DFT results

Within r2SCAN + T-matrix and Boltzmann transport, the point defect P$_{Al}$ in wurtzite aluminium nitride (space group P6$_3$mc) (charge -2, P relaxed off the site, no free-carrier scattering, 1e20 defects/cm³) (remark: this method missed its lab check on dopants that give free carriers; the defect's scattering is probably a little low) is found to have a mean phonon-defect scattering rate at 2 THz (force-constant perturbation only) of 7.0 ns⁻¹, a mean phonon-defect scattering rate at 3 THz (force-constant perturbation only) of 220 ns⁻¹, a mean phonon-defect scattering rate at 4 THz (force-constant perturbation only) of 96 ns⁻¹, a mean phonon-defect scattering rate at 6 THz (force-constant perturbation only) of 160 ns⁻¹, a mean phonon-defect scattering rate at 8 THz (force-constant perturbation only) of 190 ns⁻¹ and a mean phonon-defect scattering rate at 12 THz (force-constant perturbation only) of 170 ns⁻¹. Within PBEsol (partly with r2SCAN force constants) + T-matrix and Boltzmann transport, Nb on C's site in C (space group Fd-3m) (charge -1, 2 unpaired electrons, no free-carrier scattering, 1e20 defects/cm³) (remark: the same calculation in r2SCAN missed its lab check on dopants that give free carriers; leaves out scattering by the defect's spin or reorientation; from a small supercell, whose images affect the defect strongly) is found to have a mean phonon-defect scattering rate at 4 THz (force-constant perturbation only) of 1.1 ns⁻¹, a mean phonon-defect scattering rate at 6 THz (force-constant perturbation only) of 7.4 ns⁻¹, a mean phonon-defect scattering rate at 8 THz (force-constant perturbation only) of 59 ns⁻¹, a mean phonon-defect scattering rate at 12 THz (force-constant perturbation only) of 140 ns⁻¹, a mean phonon-defect scattering rate at 16 THz (force-constant perturbation only) of 170 ns⁻¹ and a mean phonon-defect scattering rate at 24 THz (force-constant perturbation only) of 120 ns⁻¹. H on O's site in alpha-Al2O3 (space group R-3c) (charge -1, H relaxed off the site, like an interstitial beside a vacancy, no free-carrier scattering, 1e20 defects/cm³) was studied in PBEsol (partly with r2SCAN force constants) + T-matrix and Boltzmann transport (remark: the same calculation in r2SCAN missed its lab check on dopants that give free carriers; the defect's scattering is probably a little low), where its mean phonon-defect scattering rate at 2 THz (force-constant perturbation only) equals 1.7 ns⁻¹, its mean phonon-defect scattering rate at 3 THz (force-constant perturbation only) equals 21 ns⁻¹, its mean phonon-defect scattering rate at 4 THz (force-constant perturbation only) equals 98 ns⁻¹, its mean phonon-defect scattering rate at 6 THz (force-constant perturbation only) equals 180 ns⁻¹, its mean phonon-defect scattering rate at 8 THz (force-constant perturbation only) equals 140 ns⁻¹ and its mean phonon-defect scattering rate at 12 THz (force-constant perturbation only) equals 150 ns⁻¹. The point defect As$_{Ga}$ in monoclinic gallium sesquioxide (octahedral Ga site, neutral, 1e20 defects/cm³) was studied in HSE06 (partly with r2SCAN force constants) + T-matrix and Boltzmann transport (remark: the same calculation in r2SCAN missed its lab check), where its mean phonon-defect scattering rate at 1.5 THz (force-constant perturbation only) equals 0.82 ns⁻¹, its mean phonon-defect scattering rate at 2 THz (force-constant perturbation only) equals 4.0 ns⁻¹, its mean phonon-defect scattering rate at 3 THz (force-constant perturbation only) equals 36 ns⁻¹, its mean phonon-defect scattering rate at 4 THz (force-constant perturbation only) equals 60 ns⁻¹ and its mean phonon-defect scattering rate at 6 THz (force-constant perturbation only) equals 57 ns⁻¹. The point defect H$_{i}$ in zinc-blende indium monophosphide (space group F$\bar{4}$3m) (charge +1, no free-carrier scattering, 1e20 defects/cm³) was studied in HSE06 (partly with r2SCAN force constants) + T-matrix and Boltzmann transport (remark: the same calculation in r2SCAN missed its lab check on dopants that give free carriers; the defect's scattering is probably a little low; rough, as an atom is too loosely held to be harmonic), where its mean phonon-defect scattering rate at 0.5 THz (force-constant perturbation only) equals 0.18 ns⁻¹, its mean phonon-defect scattering rate at 1 THz (force-constant perturbation only) equals 7.9 ns⁻¹, its mean phonon-defect scattering rate at 1.5 THz (force-constant perturbation only) equals 96 ns⁻¹, its mean phonon-defect scattering rate at 2 THz (force-constant perturbation only) equals 45 ns⁻¹ and its mean phonon-defect scattering rate at 3 THz (force-constant perturbation only) equals 37 ns⁻¹. Within HSE06 (partly with r2SCAN force constants) + T-matrix and Boltzmann transport, the point defect In$_{B}$ in zinc-blende boron monophosphide (neutral, 1e20 defects/cm³) (remark: the same calculation in r2SCAN missed its lab check; from a small supercell, whose images affect the defect strongly) is found to have a mean phonon-defect scattering rate at 1.5 THz (force-constant perturbation only) of 0.053 ns⁻¹, a mean phonon-defect scattering rate at 2 THz (force-constant perturbation only) of 0.17 ns⁻¹, a mean phonon-defect scattering rate at 3 THz (force-constant perturbation only) of 0.94 ns⁻¹, a mean phonon-defect scattering rate at 4 THz (force-constant perturbation only) of 3.6 ns⁻¹, a mean phonon-defect scattering rate at 6 THz (force-constant perturbation only) of 97 ns⁻¹ and a mean phonon-defect scattering rate at 8 THz (force-constant perturbation only) of 140 ns⁻¹. Within r2SCAN + T-matrix and Boltzmann transport, the point defect Ca$_{Hf}$ in monoclinic hafnium(IV) oxide (space group P2$_1$/c) (charge -2, no free-carrier scattering, 1e20 defects/cm³) (remark: this method missed its lab check on dopants that give free carriers; the defect's scattering is probably a little low; the host's anharmonic force constants fit less well than usual) is found to have a mean phonon-defect scattering rate at 1.5 THz (force-constant perturbation only) of 1.9 ns⁻¹, a mean phonon-defect scattering rate at 2 THz (force-constant perturbation only) of 6.6 ns⁻¹, a mean phonon-defect scattering rate at 3 THz (force-constant perturbation only) of 30 ns⁻¹, a mean phonon-defect scattering rate at 4 THz (force-constant perturbation only) of 46 ns⁻¹, a mean phonon-defect scattering rate at 6 THz (force-constant perturbation only) of 74 ns⁻¹ and a mean phonon-defect scattering rate at 8 THz (force-constant perturbation only) of 79 ns⁻¹. Within PBEsol (partly with r2SCAN force constants) + T-matrix and Boltzmann transport, the point defect Fe$_{In}$ in c-diindium trioxide (S6-symmetric In site, charge +2, 3 unpaired electrons, no free-carrier scattering, 1e20 defects/cm³) (remark: the same calculation in r2SCAN missed its lab check on dopants that give free carriers; the defect's scattering is probably a little low; leaves out scattering by the defect's spin or reorientation; the change in the bonds probably reaches beyond the atoms calculated) is found to have a mean phonon-defect scattering rate at 0.5 THz (force-constant perturbation only) of 0.039 ns⁻¹, a mean phonon-defect scattering rate at 1 THz (force-constant perturbation only) of 0.56 ns⁻¹, a mean phonon-defect scattering rate at 1.5 THz (force-constant perturbation only) of 2.6 ns⁻¹, a mean phonon-defect scattering rate at 2 THz (force-constant perturbation only) of 9.8 ns⁻¹, a mean phonon-defect scattering rate at 3 THz (force-constant perturbation only) of 65 ns⁻¹ and a mean phonon-defect scattering rate at 4 THz (force-constant perturbation only) of 83 ns⁻¹. Within PBEsol (partly with r2SCAN force constants) + T-matrix and Boltzmann transport, O on P's site in zinc-blende AlP (space group F-43m) (charge +1, O relaxed off the site, no free-carrier scattering, 1e20 defects/cm³) (remark: the same calculation in r2SCAN missed its lab check on dopants that give free carriers; the defect's scattering is probably a little low) is found to have a mean phonon-defect scattering rate at 1 THz (force-constant perturbation only) of 0.25 ns⁻¹, a mean phonon-defect scattering rate at 1.5 THz (force-constant perturbation only) of 1.7 ns⁻¹, a mean phonon-defect scattering rate at 2 THz (force-constant perturbation only) of 9.0 ns⁻¹, a mean phonon-defect scattering rate at 3 THz (force-constant perturbation only) of 85 ns⁻¹, a mean phonon-defect scattering rate at 4 THz (force-constant perturbation only) of 86 ns⁻¹ and a mean phonon-defect scattering rate at 6 THz (force-constant perturbation only) of 120 ns⁻¹. Within HSE06 (partly with r2SCAN force constants) + T-matrix and Boltzmann transport, the point defect Se$_{O}$ in B4 zinc monoxide (neutral, 1e20 defects/cm³) (remark: the same calculation in r2SCAN missed its lab check) is found to have a mean phonon-defect scattering rate at 1.5 THz (force-constant perturbation only) of 1.6 ns⁻¹, a mean phonon-defect scattering rate at 2 THz (force-constant perturbation only) of 9.7 ns⁻¹, a mean phonon-defect scattering rate at 3 THz (force-constant perturbation only) of 49 ns⁻¹ and a mean phonon-defect scattering rate at 4 THz (force-constant perturbation only) of 42 ns⁻¹. Within PBEsol (partly with r2SCAN force constants) + T-matrix and Boltzmann transport, the point defect Li$_{In}$ in zinc-blende indium monoarsenide (space group F$\bar{4}$3m) (charge -2, no free-carrier scattering, 1e20 defects/cm³) (remark: the same calculation in r2SCAN missed its lab check on dopants that give free carriers; the defect's scattering is probably a little low; the change in the bonds probably reaches beyond the atoms calculated; the host's gap nearly or wholly closes in this functional) is found to have a mean phonon-defect scattering rate at 0.5 THz (force-constant perturbation only) of 0.33 ns⁻¹, a mean phonon-defect scattering rate at 1 THz (force-constant perturbation only) of 31 ns⁻¹, a mean phonon-defect scattering rate at 1.5 THz (force-constant perturbation only) of 51 ns⁻¹ and a mean phonon-defect scattering rate at 2 THz (force-constant perturbation only) of 48 ns⁻¹. Within HSE06 (partly with r2SCAN force constants) + T-matrix and Boltzmann transport, Mg on Be's site in wurtzite BeO (space group P63mc) (charge -2, no free-carrier scattering, 1e20 defects/cm³) (remark: the same calculation in r2SCAN missed its lab check on dopants that give free carriers; the defect's scattering is probably a little low) is found to have a mean phonon-defect scattering rate at 3 THz (force-constant perturbation only) of 110 ns⁻¹, a mean phonon-defect scattering rate at 4 THz (force-constant perturbation only) of 430 ns⁻¹, a mean phonon-defect scattering rate at 6 THz (force-constant perturbation only) of 110 ns⁻¹, a mean phonon-defect scattering rate at 8 THz (force-constant perturbation only) of 210 ns⁻¹, a mean phonon-defect scattering rate at 12 THz (force-constant perturbation only) of 230 ns⁻¹ and a mean phonon-defect scattering rate at 16 THz (force-constant perturbation only) of 230 ns⁻¹. Within PBEsol (partly with r2SCAN force constants) + T-matrix and Boltzmann transport, the point defect Y$_{In}$ in IGZO (ZnInGaO$_4$) (space group R3m) (ordered model, neutral, 1e20 defects/cm³) (remark: the same calculation in r2SCAN missed its lab check; the real, disordered material conducts heat much less well) is found to have a mean phonon-defect scattering rate at 0.5 THz (force-constant perturbation only) of 0.0020 ns⁻¹, a mean phonon-defect scattering rate at 1 THz (force-constant perturbation only) of 0.030 ns⁻¹, a mean phonon-defect scattering rate at 1.5 THz (force-constant perturbation only) of 0.14 ns⁻¹, a mean phonon-defect scattering rate at 2 THz (force-constant perturbation only) of 1.6 ns⁻¹, a mean phonon-defect scattering rate at 3 THz (force-constant perturbation only) of 8.6 ns⁻¹ and a mean phonon-defect scattering rate at 4 THz (force-constant perturbation only) of 16 ns⁻¹. Ti on Ge's site in diamond-cubic Ge (space group Fd-3m) (neutral, 1e20 defects/cm³) was studied in HSE06 (partly with r2SCAN force constants) + T-matrix and Boltzmann transport (remark: the same calculation in r2SCAN missed its lab check; from a small supercell, whose images affect the defect strongly), where its mean phonon-defect scattering rate at 0.5 THz (force-constant perturbation only) equals 0.12 ns⁻¹, its mean phonon-defect scattering rate at 1 THz (force-constant perturbation only) equals 2.3 ns⁻¹, its mean phonon-defect scattering rate at 1.5 THz (force-constant perturbation only) equals 23 ns⁻¹, its mean phonon-defect scattering rate at 2 THz (force-constant perturbation only) equals 170 ns⁻¹, its mean phonon-defect scattering rate at 3 THz (force-constant perturbation only) equals 70 ns⁻¹ and its mean phonon-defect scattering rate at 4 THz (force-constant perturbation only) equals 15 ns⁻¹. The point defect P$_{Sn}$ in tetragonal rutile tin(IV) oxide (charge +1, no free-carrier scattering, 1e20 defects/cm³) was studied in r2SCAN + T-matrix and Boltzmann transport (remark: this method missed its lab check on dopants that give free carriers; the defect's scattering is probably a little low), where its mean phonon-defect scattering rate at 1.5 THz (force-constant perturbation only) equals 0.52 ns⁻¹, its mean phonon-defect scattering rate at 2 THz (force-constant perturbation only) equals 1.9 ns⁻¹, its mean phonon-defect scattering rate at 3 THz (force-constant perturbation only) equals 37 ns⁻¹, its mean phonon-defect scattering rate at 4 THz (force-constant perturbation only) equals 69 ns⁻¹, its mean phonon-defect scattering rate at 6 THz (force-constant perturbation only) equals 81 ns⁻¹ and its mean phonon-defect scattering rate at 8 THz (force-constant perturbation only) equals 120 ns⁻¹. The point defect Fe$_{Ge}$ in zinc-blende Ge$_{0.5}$Si$_{0.5}$ (space group F$\bar{4}$3m) (ordered model, neutral, 1e20 defects/cm³) was studied in PBEsol (partly with r2SCAN force constants) + T-matrix and Boltzmann transport (remark: the same calculation in r2SCAN missed its lab check; from a small supercell, whose images affect the defect strongly; the real, disordered material conducts heat much less well), where its mean phonon-defect scattering rate at 0.5 THz (force-constant perturbation only) equals 0.021 ns⁻¹, its mean phonon-defect scattering rate at 1 THz (force-constant perturbation only) equals 0.33 ns⁻¹, its mean phonon-defect scattering rate at 1.5 THz (force-constant perturbation only) equals 1.8 ns⁻¹, its mean phonon-defect scattering rate at 2 THz (force-constant perturbation only) equals 7.3 ns⁻¹, its mean phonon-defect scattering rate at 3 THz (force-constant perturbation only) equals 51 ns⁻¹ and its mean phonon-defect scattering rate at 4 THz (force-constant perturbation only) equals 51 ns⁻¹. The point defect C$_{i}$ in boron nitride (BN) (space group F$\bar{4}$3m) (charge +1, 1 unpaired electron, no free-carrier scattering, 1e20 defects/cm³) was studied in PBEsol (partly with r2SCAN force constants) + T-matrix and Boltzmann transport (remark: the same calculation in r2SCAN missed its lab check on dopants that give free carriers; the defect's scattering is probably a little low; leaves out scattering by the defect's spin or reorientation; from a small supercell, whose images affect the defect strongly), where its mean phonon-defect scattering rate at 3 THz (force-constant perturbation only) equals 0.40 ns⁻¹, its mean phonon-defect scattering rate at 4 THz (force-constant perturbation only) equals 1.4 ns⁻¹, its mean phonon-defect scattering rate at 6 THz (force-constant perturbation only) equals 10 ns⁻¹, its mean phonon-defect scattering rate at 8 THz (force-constant perturbation only) equals 58 ns⁻¹, its mean phonon-defect scattering rate at 12 THz (force-constant perturbation only) equals 180 ns⁻¹ and its mean phonon-defect scattering rate at 16 THz (force-constant perturbation only) equals 110 ns⁻¹. The point defect Sb$_{C}$ in 3C-carborundum (space group F$\bar{4}$3m) (charge +1, no free-carrier scattering, 1e20 defects/cm³) was studied in r2SCAN + T-matrix and Boltzmann transport (remark: this method missed its lab check on dopants that give free carriers; the defect's scattering is probably a little low), where its mean phonon-defect scattering rate at 2 THz (force-constant perturbation only) equals 0.073 ns⁻¹, its mean phonon-defect scattering rate at 3 THz (force-constant perturbation only) equals 0.43 ns⁻¹, its mean phonon-defect scattering rate at 4 THz (force-constant perturbation only) equals 1.7 ns⁻¹, its mean phonon-defect scattering rate at 6 THz (force-constant perturbation only) equals 16 ns⁻¹, its mean phonon-defect scattering rate at 8 THz (force-constant perturbation only) equals 160 ns⁻¹ and its mean phonon-defect scattering rate at 12 THz (force-constant perturbation only) equals 91 ns⁻¹. Within HSE06 (partly with r2SCAN force constants) + T-matrix and Boltzmann transport, interstitial Al in MgO (space group Fm-3m) (charge +3, no free-carrier scattering, 1e20 defects/cm³) (remark: the same calculation in r2SCAN missed its lab check on dopants that give free carriers; the defect's scattering is probably a little low) is found to have a mean phonon-defect scattering rate at 2 THz (force-constant perturbation only) of 94 ns⁻¹, a mean phonon-defect scattering rate at 3 THz (force-constant perturbation only) of 400 ns⁻¹, a mean phonon-defect scattering rate at 4 THz (force-constant perturbation only) of 430 ns⁻¹, a mean phonon-defect scattering rate at 6 THz (force-constant perturbation only) of 280 ns⁻¹, a mean phonon-defect scattering rate at 8 THz (force-constant perturbation only) of 270 ns⁻¹ and a mean phonon-defect scattering rate at 12 THz (force-constant perturbation only) of 340 ns⁻¹. Within r2SCAN + T-matrix and Boltzmann transport, the point defect Li$_{Si}$ in beta-trisilicon tetranitride (charge -3, no free-carrier scattering, 1e20 defects/cm³) (remark: this method missed its lab check on dopants that give free carriers; the defect's scattering is probably a little low; this method makes the pure crystal's conductivity far too high) is found to have a mean phonon-defect scattering rate at 2 THz (force-constant perturbation only) of 0.85 ns⁻¹, a mean phonon-defect scattering rate at 3 THz (force-constant perturbation only) of 13 ns⁻¹, a mean phonon-defect scattering rate at 4 THz (force-constant perturbation only) of 22 ns⁻¹, a mean phonon-defect scattering rate at 6 THz (force-constant perturbation only) of 230 ns⁻¹, a mean phonon-defect scattering rate at 8 THz (force-constant perturbation only) of 210 ns⁻¹ and a mean phonon-defect scattering rate at 12 THz (force-constant perturbation only) of 170 ns⁻¹. The point defect O$_{As}$ in zinc-blende gallium monoarsenide (space group F$\bar{4}$3m) (charge +1, no free-carrier scattering, 1e20 defects/cm³) was studied in PBEsol (partly with r2SCAN force constants) + T-matrix and Boltzmann transport (remark: the same calculation in r2SCAN missed its lab check on dopants that give free carriers; the defect's scattering is probably a little low), where its mean phonon-defect scattering rate at 0.5 THz (force-constant perturbation only) equals 0.14 ns⁻¹, its mean phonon-defect scattering rate at 1 THz (force-constant perturbation only) equals 4.8 ns⁻¹, its mean phonon-defect scattering rate at 1.5 THz (force-constant perturbation only) equals 63 ns⁻¹, its mean phonon-defect scattering rate at 2 THz (force-constant perturbation only) equals 45 ns⁻¹, its mean phonon-defect scattering rate at 3 THz (force-constant perturbation only) equals 66 ns⁻¹ and its mean phonon-defect scattering rate at 4 THz (force-constant perturbation only) equals 18 ns⁻¹. The point defect Zn$_{i}$ in zinc-blende boron monoarsenide (charge +2, no free-carrier scattering, 1e20 defects/cm³) was studied in r2SCAN + T-matrix and Boltzmann transport (remark: this method missed its lab check on dopants that give free carriers), where its mean phonon-defect scattering rate at 1.5 THz (force-constant perturbation only) equals 0.13 ns⁻¹, its mean phonon-defect scattering rate at 2 THz (force-constant perturbation only) equals 0.46 ns⁻¹, its mean phonon-defect scattering rate at 3 THz (force-constant perturbation only) equals 3.4 ns⁻¹, its mean phonon-defect scattering rate at 4 THz (force-constant perturbation only) equals 21 ns⁻¹, its mean phonon-defect scattering rate at 6 THz (force-constant perturbation only) equals 74 ns⁻¹ and its mean phonon-defect scattering rate at 8 THz (force-constant perturbation only) equals 78 ns⁻¹. Within PBEsol (partly with r2SCAN force constants) + T-matrix and Boltzmann transport, the point defect Si$_{Sb}$ in zinc-blende aluminium antimonide (charge -1, no free-carrier scattering, 1e20 defects/cm³) (remark: the same calculation in r2SCAN missed its lab check on dopants that give free carriers; the defect's scattering is probably a little low) is found to have a mean phonon-defect scattering rate at 0.5 THz (force-constant perturbation only) of 0.0021 ns⁻¹, a mean phonon-defect scattering rate at 1 THz (force-constant perturbation only) of 0.056 ns⁻¹, a mean phonon-defect scattering rate at 1.5 THz (force-constant perturbation only) of 1.1 ns⁻¹, a mean phonon-defect scattering rate at 2 THz (force-constant perturbation only) of 4.6 ns⁻¹ and a mean phonon-defect scattering rate at 3 THz (force-constant perturbation only) of 1.9 ns⁻¹. The point defect Si$_{Al}$ in B3 aluminium arsenide (charge +1, no free-carrier scattering, 1e20 defects/cm³) was studied in r2SCAN + T-matrix and Boltzmann transport (remark: this method missed its lab check on dopants that give free carriers; the defect's scattering is probably a little low), where its mean phonon-defect scattering rate at 0.5 THz (force-constant perturbation only) equals 0.0016 ns⁻¹, its mean phonon-defect scattering rate at 1 THz (force-constant perturbation only) equals 0.029 ns⁻¹, its mean phonon-defect scattering rate at 1.5 THz (force-constant perturbation only) equals 0.20 ns⁻¹, its mean phonon-defect scattering rate at 2 THz (force-constant perturbation only) equals 1.2 ns⁻¹, its mean phonon-defect scattering rate at 3 THz (force-constant perturbation only) equals 16 ns⁻¹ and its mean phonon-defect scattering rate at 4 THz (force-constant perturbation only) equals 19 ns⁻¹.